Simulation summary

MACE-MPA-0 (machine-learned potential) gives Co7ReFe8 (space group Fd-3m, no. 227) (long dopant–dopant distance) an energy change ΔE on forming the pair from isolated defects of 0.163 eV.
DFT-HSE06 gives a (100)-oriented KSmPdO3 surface (space group C2/m, no. 12) (6.3 Å thick film) an ionization potential (IP) of 4.00 eV.